Computed values

[SOGGA11] tetragonal Ca₂KRbSb₂ (space group #99), neutral Rb vacancy (V_Rb), 24-atom cell, from the pure elements (remark: doubtful): formation energy = 1.94 eV
[DFT-r2SCAN] ScMnAsO (space group P4/nmm), neutral Mn vacancy, 32-atom cell, from the pure elements: formation energy = 0.01 eV
[DFT-PBEsol] orthorhombic SnCu₂Tl₂Se₄ (space group #42), neutral Tl-on-Sn antisite (Tl_Sn), 36-atom cell, from the pure elements: formation energy = 0.81 eV
[r²SCAN+rVV10] trigonal RuAgKCl₆ (space group #149), neutral K self-interstitial (Kᵢ), 27-atom cell, from the pure elements: formation energy = -3.74 eV
[vdW-DF-cx] Pb4SnSeTe4 (space group I4mm), neutral Pb vacancy (site 4 of 4), 30-atom cell, from the pure elements (remark: doubtful: it includes the strain energy of another functional's geometry): formation energy = 2.32 eV
[PET-OMat-S (machine-learned potential)] orthorhombic SnGaMg₁₄ (space group #38), neutral Ga-on-Mg antisite (Ga_Mg) (site 2 of 7), 32-atom cell, from the pure elements: formation energy = -0.21 eV
[DFT-HSE06] tetragonal VNbB (space group #139), neutral Nb vacancy (Vac_Nb), 30-atom cell, from the pure elements (remark: doubtful: it includes the strain energy of another functional's geometry): formation energy = 6.59 eV
[vdW-DF-cx] Hf2PtS6 (space group P-3m1), neutral Hf-on-Pt antisite, 36-atom cell, from the pure elements (remark: doubtful: it includes the strain energy of another functional's geometry): formation energy = -2.80 eV
[PET-OMat-S (machine-learned potential)] MgAg6Al (space group P-6m2), neutral Ag vacancy (site 2 of 2), 24-atom cell, from the pure elements: formation energy = 0.77 eV
[PBEsol+D3(BJ)] monoclinic Sn₅GeSi₄ (space group #8), neutral Ge self-interstitial (Geᵢ), 30-atom cell, from the pure elements (remark: doubtful: it includes the strain energy of another functional's geometry): formation energy = 2.21 eV
[optB86b-vdW] tetragonal Pd₂La₂PAsO₂ (space group #99), neutral As-on-P antisite (As_P), 32-atom cell, from the pure elements (remark: doubtful: it includes the strain energy of another functional's geometry): formation energy = 0.14 eV
[DFT-r2SCAN] tetragonal Zn₂PtCo (space group #123), neutral Co vacancy (V_Co), 32-atom cell, from the pure elements: formation energy = 0.72 eV
[r²SCAN+D3(BJ)] SnPt3S3Se5 (space group Pm), neutral Sn-on-Pt antisite (next to 3 S and 3 Se), 24-atom cell, from the pure elements: formation energy = -0.05 eV
[DFT-PBEsol] orthorhombic W₂TiZrSi₈ (space group #21), neutral Si vacancy (V_Si) (next to 9 Si, 1 Ti, 2 W and 2 Zr), 24-atom cell, from the pure elements: formation energy = 1.73 eV
[DFT-PBEsol] triclinic AgNiSr₃ (space group #2), neutral Ni vacancy (V_Ni), 30-atom cell, from the pure elements: formation energy = 0.30 eV
[r²SCAN+D3(BJ)-ATM+SOC] Mo12Ir2PtAl (space group Pmm2), neutral Ir-on-Mo antisite (next to 4 Ir and 10 Mo), 32-atom cell, from the pure elements (remark: doubtful: it includes the strain energy of another functional's geometry): formation energy = -0.27 eV
[r²SCAN-L] Ta3Pd (space group Pm-3n), neutral C interstitial, 32-atom cell, Pd-rich (remark: doubtful: it includes the strain energy of another functional's geometry): formation energy = 1.44 eV
[MACE-MPA-0 (machine-learned potential)] hexagonal NbLiTe₂ (space group #194), neutral Te-on-Li antisite (Te_Li), 32-atom cell, from the pure elements: formation energy = 3.15 eV
[DFT-PBEsol] hexagonal Bi₂Ta₃S₆ (space group #193), neutral S-on-Bi antisite (S_Bi), 44-atom cell, from the pure elements: formation energy = 0.72 eV
[DFT-PBEsol] VPd9Zn2 (space group P4/mmm), neutral Zn vacancy, 48-atom cell, from the pure elements: formation energy = 2.79 eV
[DFT (LDA)] hexagonal CuKS (space group #194), neutral Cu-on-S antisite (Cu_S), 24-atom cell, from the pure elements (remark: doubtful: it includes the strain energy of another functional's geometry): formation energy = 4.53 eV
[DFT-r2SCAN] monoclinic Cu₂Sc₃CsTe₆ (space group #12), neutral Sc vacancy (V_Sc) (6-fold site), 36-atom cell, from the pure elements (remark: doubtful): formation energy = 4.92 eV
[MACE-MPA-0 (machine-learned potential)] tetragonal Al₂CoIr₂MnTi₂ (space group #115), neutral Co-on-Mn antisite (Co_Mn), 32-atom cell, from the pure elements: formation energy = -0.34 eV
[DFT-HSE06] trigonal RhTiP (space group #157), neutral Ti-on-Rh antisite (Ti_Rh), 27-atom cell, from the pure elements (remark: doubtful: it includes the strain energy of another functional's geometry): formation energy = 0.46 eV
[DFT-HSE06] tetragonal Pt₅TiP (space group #123), neutral Ti self-interstitial (Tiᵢ), 28-atom cell, from the pure elements (remark: doubtful: it includes the strain energy of another functional's geometry): formation energy = 2.37 eV
[DFT-HSE06] monoclinic Zn₄HgS₂Te₃ (space group #8), neutral S-on-Te antisite (S_Te) (next to 1 Hg and 3 Zn), 30-atom cell, from the pure elements: formation energy = -0.40 eV
[DFT-r2SCAN] V3PdCu (space group I4mm), neutral Cu-on-Pd antisite, 25-atom cell, from the pure elements: formation energy = 0.70 eV
[MS0] tetragonal Al₃NiRh₂ (space group #123), neutral Al vacancy (V_Al) (14-fold site), 24-atom cell, from the pure elements (remark: doubtful: it includes the strain energy of another functional's geometry): formation energy = 2.73 eV
[DFT-r2SCAN] tetragonal Al₂Ga₅As₇ (space group #119), neutral As vacancy (V_As) (site 1 of 4), 28-atom cell, from the pure elements (remark: doubtful: it includes the strain energy of another functional's geometry): formation energy = 3.32 eV
[MACE-MPA-0+D3(BJ) (machine-learned potential)] KMgCuS2 (space group P2/c), neutral Cu-on-Mg antisite, 40-atom cell, from the pure elements: formation energy = 2.14 eV
[DFT-r2SCAN] tetragonal PdCa₃Ba (space group #107), neutral Ca vacancy (V_Ca) (5-fold site), 25-atom cell, from the pure elements: formation energy = 0.95 eV
[PET-OMat-S (machine-learned potential)] Zr2WMoC4 (space group P2/m), neutral W-on-Mo antisite, 32-atom cell, from the pure elements: formation energy = 0.08 eV